Computed values

With r2SCAN+rVV10, we obtain for K2USb2Se6 (C2/m, #12) a number of electrons in occupied 3p states per K atom of 6.0, a barycentre of the filled part of the K 3p band referenced to the valence band edge Ev of -14.14 eV, a number of electrons in occupied 6d states per U atom of 2.4, a number of electrons in occupied 5f states per U atom of 2.9, a barycentre of the filled part of the U 5f band referenced to the valence band edge Ev of -0.67 eV and a number of electrons in occupied 5s states per Sb atom of 1.9.
With HSE, we obtain for K2NdErSe4 (P2/m, #10) (remark: 4f levels left out) a calculated minimum direct energy gap of 2.63 eV.
With r²SCAN, we obtain for Ca6PdPt2 (Immm, #71) an average Bader charge of Ca of 1.26 e, an average Bader charge of Pd of -2.38 e and an average Bader charge of Pt of -2.60 e.
Calculations on Cs2ScW3O12 (R-3m, #166) with r²SCAN yield a density of states at the Fermi level with spin-orbit coupling of 0.43 per eV per atom.
Calculations on NbRhB3 (Cmcm, #63) with r²SCAN yield a C44 of 178 GPa, a C55 of 187 GPa and a C66 of 172 GPa.
With r2SCAN+rVV10, we obtain for Ca3Cu2O4Br2 (I4/mmm, #139) an in-plane (ab) electron effective mass of 0.73 m0.
Calculations on Y2AuGa3 (P3m1, #156) with r²SCAN yield a V/N of 21 A^3/atom.
With r2SCAN+rVV10, we obtain for Ge8Te7Se (R3m, #160) a bandgap pressure coefficient αP of -55.5 meV/GPa, a calculated bandgap volume deformation potential αV of 1.87 eV and a hydrostatic bulk modulus of 33.7 GPa.